| Crystal | Case | Functional | Remark | Hf 4f7/2 binding energy shift relative to the substrate peak [eV] |
|---|---|---|---|---|
| fluorinated m-HfO2(-111) slab with 18.3 F atoms per nm² of surface | surface Hf atom (bonded to 4 F and 4 O; 2.2 Å below the adsorbate-free surface's top heavy atom) beside reacted AlHMe2 (split into CH3Al (on F) and CH4 (with no bond to the surface)), coverage 0.76 per nm² | PBEsol ΔSCF on r²SCAN+rVV10 geometries | its lab check passed, but had no case like this; the surface is metastable, as it has a lower form; other products may be lower; less sure, as electrons probably drifted into a level that the hole pulls down; less sure for a transition metal in a compound | 1.03 |